formula & symmetry & system & method & remark & result \\
\hline
ZrVSnSe6 & Cm & sheet, 1 layer & rVV10 & doubtful & spin polarisation near the Fermi level 52.58 % \\
ScCo2 & P63/mmc & (10-10) surface, 4.1 Å film & HSE06 & - & spin polarisation near the Fermi level 40.93 %; largest local magnetic moment (spin contribution) 1.983 Bohr magnetons \\
MnCo4Ga5 & P4/mmm & (110) slab, 5.9 Å film & LDA & doubtful & spin polarisation near the Fermi level -4.16 % \\
Ni4Cu3Zn & I4/mmm & (100) slab, 4.0 Å film & HSE06 & - & spin polarisation near the Fermi level 3.01 %; largest local magnetic moment (spin contribution) 0.922 Bohr magnetons \\
BiNiF6 & R-3 & nickel-site cadmium (Cd_Ni), 1 in 4 & LDA & doubtful & spin polarisation near the Fermi level 33.54 %; total spin magnetic moment of the cell 2.026 Bohr magnetons \\
Ta5Co & C2/m & (100) slab, 9.6 Å film & HSE12s & - & spin polarisation near the Fermi level 6.99 %; largest local magnetic moment (spin contribution) 2.012 Bohr magnetons \\
Sr2FeNiO6 & Fm-3m & - & HLE17 & doubtful & spin polarisation near the Fermi level -47.95 % \\
Ti5Fe4Rh & P4/mmm & (110) slab, 6.2 Å film & PBEsol & doubtful & spin polarisation near the Fermi level -27.74 % \\